bare CoSi2(111), ending in a Si-Co-Si trilayer, Si atom (bonded to 2 H and 2 N) of intact adsorbed SiH2(NHtBu)2, coverage 0.91 per nm² by r2SCAN on r2SCAN+rVV10 geometries (remark: at best metastable, as a reacted form is lower) -> net Bader charge of the silicon atom in the ground state 2.81 e, Bader charge on Si in the core-hole state, including the charge of the hole 2.22 e, ΔN_Bader of the adsorbate (core-hole state minus ground state, overestimates charge transfer) 0.43